## a shorted capacitor of tetragonal (P4mm) PbZr0.5Ti0.5O3 (001) between Ir-ended IrAl(001) electrodes, 17 cation planes thick, ending in PbO, ordered alloy, CsCl-type IrAl strained to fit the film, abrupt single-domain model, planes counted from the interface that the polarization points away from
r2SCAN+rVV10 results
remark: not checked against measurements; the electrode is strained by up to 5.7%
mean net Bader charge on the cations of cation layer 1: 1.38 e
mean net Bader charge on the cations of cation layer 2: 2.45 e
mean net Bader charge on the cations of cation layer 3: 1.40 e
mean net Bader charge on the cations of cation layer 4: 2.45 e
mean net Bader charge on the cations of cation layer 5: 1.40 e
mean net Bader charge on the cations of cation layer 6: 2.45 e

## gaseous GaC6H13O3 in the saturated vapor over solid Ga2(C4H7O3)2(Me)4 (C4H7O3 has SMILES COC(=O)C(C)[O-]), molecular crystal, P21, Z = 2 (primitive cell)
r2SCAN+rVV10//rev-vdW-DF2 results
remark: the same calculation in rev-vdW-DF2 missed its lab check on differences between like compounds; melting and decomposition are ignored
molar fraction at a saturation vapour pressure of 1 Torr: 0.024

## cubic zinc monoselenide, H interstitial, charge -1, atom: Zn with 1 H at 1.75 Å, 4 Se at 2.46 to 2.90 Å and 1 Zn at 2.95 Å, 1.8 Å from the defect
DFT (r2SCAN) results
ground-state Bader charge of Zn: 0.83 e
defect-induced change in the Bader charge on zinc: 0.03 e

## hydroxyl-covered (0001) face of alpha-Al₂O₃ bearing 15.3 bridged OH groups per square nanometre, Al atom (bonded to 3 Cl, and to 3 O of the surface) of intact adsorbed Al2Cl6, surface coverage 0.73 nm⁻²
PBEsol ΔSCF on r2SCAN+rVV10 geometries results
remark: its lab check passed, but had no case like this; partly dissociated, with a bond stretched by over 18%; its calibration, in a metal, may not carry over
binding energy E_b of the aluminum 2p3/2 level with respect to the vacuum level of the surface without adsorbates (calibrated to one measured line): 78.77 eV

## Ta4N3 in I4/mmm, interstitial Cr, vacancy-ordered rock-salt structure
optB86b-vdW on r2SCAN geometries results
remark: not checked against measurements
heat of solution of Cr from bulk chromium: 5.70 eV

## layered hexagonal (held flat) AlN with Ca on 8.33% of the cation sites and Ti on 8.33% of the cation sites, clamped to the wurtzite phase's (0001) plane at +1% biaxial strain, one quasi-random Al40Ca4Ti4N48 cell
r2SCAN+rVV10 results
remark: not checked against measurements
unit-cell parameter a: 3.212 Å
lattice constant c: 4.422 Å

## monoclinic hafnium(IV) oxide in P2₁/c, defect pair of a Zr dopant on a Hf site and an In dopant on a Hf site, charge 0, spin 1/2, about C1 symmetry, nucleus: O with 3 Hf at 2.09 to 2.15 Å and 1 O at 2.33 Å, 2.33 Å from the atom with the most spin
PBEsol on HSE06 geometries results
isotropic ¹⁷O hyperfine constant A_iso: -28.8 MHz
anisotropic ¹⁷O hyperfine coupling constant b (A∥ = a + 2b): -46.4 MHz
e²qQ/h for ¹⁷O: -4.43 MHz
atomic spin population (Voronoi partitioning): 0.299 electrons

## adsorbate-free Co(0001), W atom (bonded to 5 Cl, and to 4 Co of the surface) of intact adsorbed WCl5, surface coverage 1.19 nm⁻²
r2SCAN ΔSCF on r2SCAN+rVV10 geometries results
remark: its lab check passed, but had no case like this; its calibration, in a metal, may not carry over; about the mean of a spin-split line; may include a change of magnetic state; less sure for a transition metal in a compound
W 4f7/2 core-level binding energy relative to E_F (calibrated against one experimental peak): 32.01 eV

## elemental silicon-I, defect pair of an O interstitial and a F interstitial, total spin moment of 0 μB in the +1 charge state and 1 μB in the 0 charge state
DFT (r2SCAN) results
remark: one charge is never the lowest (negative U); such energies were too low in their lab check
vertical photoionisation energy for electron release from charge state 0: 0.51 eV
vertical luminescence energy for valence-band hole capture, initial defect charge 0: 0.26 eV

## TiO₂ with an amorphous structure, reaction Ti-O + HCl → Ti-Cl + H-O of one molecule with one Ti-O bond, at one 2.08 Å bond picked for a low transition state and for a low product, with the attacked Ti bonded to 5 O, and the leaving O to 2 Ti at an angle of 143° to the bond, in the product
r2SCAN+rVV10 results
remark: a learned potential made the glass; other bonds change too; the molecule falls apart with no barrier; the attacked bond doesn't fully break
net Bader charge of the titanium atom under attack: 2.31 e
atoms-in-molecules (AIM) net charge of the leaving oxygen: -1.24 e
net Bader charge on the reacting molecule's Cl: -0.65 e
Bader charge of the transferred hydrogen: 0.66 e

## rhombohedral perovskite lanthanum aluminium oxide, defect pair of a Mg dopant on an Al site and a F dopant on an O site, minimum-energy configuration at every charge state
HSEsol results
remark: rough, as the host's stress is far from linear; not checked against measurements
lowest principal value of the force dipole tensor at defect charge q = 0 (positive when it dilates the crystal): 7.0 eV
intermediate principal elastic dipole component, charge 0 (sign convention: positive = expansive): 8.9 eV
largest principal value of the elastic dipole tensor in charge state 0 (positive for lattice expansion): 9.6 eV

## amorphous 1:3:2 indium-gallium-zinc oxide, O atom (bonded to 1 In and 2 Zn; 3.12 Å from the defect) at an O vacancy with one H 2.2 Å away (charge -1; as H on metal; the missing O was bonded to 3 Ga; the metals nearest to the vacant site are Ga at 1.6 Å, Ga at 1.6 Å, Ga at 2.5 Å, Ga at 3.2 Å and Ga at 3.3 Å)
DFT (r2SCAN) results
remark: such values missed their lab check; a learned potential made the glass; metals trap two of the electrons, and in HSE06 such forms are almost never as stable as charge +1
¹⁷O QCC (C_Q): 3.54 MHz
η (EFG): 0.24